{"formula": "Hf5Re3Hg3", "sg": "P4/mmm", "case": "(001) surface", "xc": "DFT-r2SCAN", "work function φ [eV]": 4.35}
{"formula": "IrOs2P6", "sg": "Pnnm", "case": "(1 0 3)-oriented surface", "xc": "DFT-r2SCAN", "work function φ [eV]": 5.37}